Calculated properties

* Dy-Tl compound DyTl (Pm-3m, no. 221), (110) slab, 8.0 Å thin film: PBEsol γ_surf 0.7 J/m^2
* strontium nickel phosphide (SrNi2P2) (I4/mmm, no. 139), (100) slab, 7.8 Å thin film: r2SCAN mean nearest-neighbor separation 2.376 Å, film thickness measured between the outermost atomic centers 5.669 Å, min. internuclear distance 2.142 Å
* monoclinic fergusonite LuNbO4, substitutional Mn impurity at the Nb site, with 25% manganese: r2SCAN+rVV10 total magnetization of the cell 2 μB, maximum spin magnetic moment on a single atom 1.619 μB
* sodium lithium beryllium antimonide (NaLi3Be4Sb4) (I4mm, no. 107): PET-OMAD-S (machine-learned potential) enthalpy of formation -0.2 eV per atom
* scandium indium nitride (Sc2InN3) (Cmcm, no. 63), (001) slab, 9.1 Å thin film: r2SCAN+D3(BJ)-ATM calculated direct band gap 1.994 eV
* Ba2GeTe2F2 (P-4m2, no. 115), neutral missing Ba atom, 28 atoms per supercell: PBEsol calculated gap between the highest occupied and lowest unoccupied levels 0.000 eV
* yttrium platinum germanide (YPt2Ge) (Pnma, no. 62), substitutional Si impurity at the Ge site, substitution level 1/8: HSE06 density of electronic states g(E) within roughly 0.4 eV on either side of the Fermi level 0.284 states/eV per atom
* titanium copper selenide (Ti4CuSe8) (I-4m2, no. 119), neutral N interstitial, 26 atoms per supercell: LAK density of electronic states g(E) within roughly 0.4 eV on either side of the Fermi level 0.418 states/eV per atom